{"compound": "Pr2OSe2", "space_group": "P21/c", "method": "r2SCAN", "elastic constant (C11) [GPa]": 120, "elastic constant (C12) [GPa]": 59.7, "elastic constant (C13) [GPa]": 45.6, "elastic constant (C22) [GPa]": 117, "elastic constant (C23) [GPa]": 64.2, "elastic constant (C33) [GPa]": 129}
{"compound": "CsKAgF₆", "space_group": "C2, No. 5", "method": "HSE06", "sizes of the largest moments within atomic spheres (Ag) [μB]": 0.38, "sizes of the largest moments within atomic spheres (F) [μB]": 0.24}